Calculated properties

1. monoclinic ZrO2, complex formed by Sc incorporated on the Zr sublattice and the O vacancy, charge +2, spin 1/2, on the O site with 3 Zr at a mean 2.09 Å, about C1 symmetry, nucleus: Zr with 7 O at 2.05 to 2.36 Å, 2.36 Å from the atom with the most spin: r2SCAN on HSE06 geometries quadrupolar coupling constant of ⁹¹Zr -36.6 MHz, atomic spin population (Voronoi partitioning) -0.009 electrons